Simulation summary

trigonal Sn₂SSeTe₂ [P3m1], +2% biaxial strain parallel to (0001), zero out-of-plane strain by LDA (VWN) → density of states N(E) averaged over approximately EF ± 0.2 eV 0.344 states/eV per atom
orthorhombic KTlSeS [Ima2], +2.25% uniaxial deformation along [010], cell otherwise fixed by GGA-PBEsol (remark: doubtful) → total (electronic + ionic) dielectric constant 12.8
monoclinic Y₂Au₂S₃O [Pm] by GGA-PBEsol (remark: doubtful: the cell and its end members may not have kept one structure) → mixing energy relative to YAuO₂ and YAuS₂ in the R3̄m structure 60.28 meV atom⁻¹
tetragonal IrPtSn₄ [P4/mmm] by GGA-PBEsol → bulk elastic modulus 120 GPa